Crystal	Space group	Theory	Remark	Energy of mixing from MgHgTe2 and MgHgSe2 in the Pmn21 structure [meV/atom]
Mg2Hg2TeSe3	Pm	HSE06	doubtful: it includes the strain energy of another functional's geometry	28.15